Simulation summary

bare W(110), bis(ethylbenzene)molybdenum adsorbed on a full inhibitor layer of acetylacetone (enol) (bound by Hacac → C5H7O2* + ½ H2; 2.7 per nm²), 1.48 nm² cell | transition-state theory on rev-vdW-DF2//r2SCAN+rVV10 (remark: not checked against measurements; with estimated vibrations) | log10(k_des/s⁻¹) for molecular desorption at 150 °C: 12.0